## NaLi6Au5 (Immm), (011) surface
r²SCAN results
work function: 2.46 eV

## Ti4TaAl3 (I4/mcm), (411) surface
r²SCAN results
work function: 4.08 eV

## Hf2 Te3 (0001) surface (R-3)
r²SCAN+rVV10 results
work function: 3.51 eV

## Nb1 O5 W1 (11-2) surface (C2/c)
r²SCAN results
work function: 4.91 eV

## Au2 La5 (30-1) surface (C2/c)
r²SCAN results
work function: 2.82 eV

## N1 Y3 Zn1 (100) surface (Pnma)
r²SCAN results
work function: 2.58 eV

## C16 La1 Ta8 Ti7 (132) surface (P-1)
r²SCAN results
work function: 3.34 eV

## Ga3 Ta2 Zr3 (10-11) surface (P6₃/mcm)
r²SCAN+rVV10 results
work function: 3.69 eV

## Ga1 Hf3 N2 (10-12) surface (P6₃/mmc)
GGA-PBEsol results
work function: 3.49 eV

## Sm2ErGa2 (P4/mbm), (100) surface
r²SCAN results
work function: 3.28 eV

## Pt1 U1 (010) surface (Cmcm)
r²SCAN results
work function: 3.62 eV

## Sc1 Te2 (0001) surface (P-3m1)
r²SCAN+rVV10 results
work function: 5.99 eV

## CaZr2Ir2 (I4/mmm), (114) surface
r²SCAN results
work function: 3.33 eV

## half-Heusler MgCuSb (100) surface
r²SCAN+rVV10 results
work function: 4.03 eV

## Cu2 Hf1 Sn1 (111) surface (Fm-3m)
r²SCAN results
work function: 4.79 eV

## Co2 Ge2 Th1 (116) surface (I4/mmm)
r²SCAN results
work function: 3.92 eV